Simulation summary

formula  symmetry  case  functional  remark  result
monoclinic HfO2  P21/c  Ti on Hf's site, neutral, 1e20 defects/cm³, averaged over directions  r²SCAN + T-matrix and Boltzmann transport  this method missed its lab check; the host's anharmonic force constants fit less well than usual  lattice thermal conductivity at 300 K (with only the defect's mass change) 12.3 W/(m K); lattice thermal conductivity at 300 K (with only the defect's force-constant change) 11.9 W/(m K)
uncovered (0001) face of ruthenium  -  C atom (in C9H15Pt; bonded to 3 C and Pt) of the adsorbed product of the step Pt(MeCp)Me3 → C9H15Pt* + H* (Pt(MeCp)Me3 dissociates at a C-H bond of the ring's methyl), adsorption density 0.99 nm⁻²  RPBE ΔSCF on r²SCAN+rVV10 geometries  not checked against measurements; the product may have lower forms  core-level C 1s binding-energy shift (relative to C bonded to 3 C and Pt in gaseous Pt(MeCp)Me3, after adding the adsorbate-free surface's work function) -0.20 eV
α-cristobalite SiO<sub>2</sub>(101) surface with 4.9 single silanol groups/nm²  -  reaction O-H* + SiMeCl3 → O-SiMeCl2* + HCl (first ligand exchange), calculated in a cell of 1.63 square nanometers  transition-state theory on HSE06-D3(BJ)//r²SCAN+rVV10 with a CCSD(T) cluster correction  r2SCAN+rVV10 missed its lab check on barriers  log10 of the rate constant of crossing the barrier in s⁻¹ (from the adsorbed state, 300 °C) 3.2; log10 of the rate constant of crossing the barrier in s⁻¹ (from the adsorbed state, 400 °C) 4.4
amorphous InGaZnO4  -  Zn atom (bonded to 4 O; 3.93 Å from the defect) at an O vacancy holding two H (charge 0; as two H on metals; the missing O was bonded to 1 In and 2 Ga; nearest metals Ga at 2.0 Å, Ga at 2.0 Å, In at 2.4 Å, Zn at 2.9 Å and Zn at 3.0 Å)  HSE06 on r²SCAN geometries  such values missed their lab check; a learned potential made the glass  quadrupole coupling C_Q of ⁶⁷Zn 28.4 MHz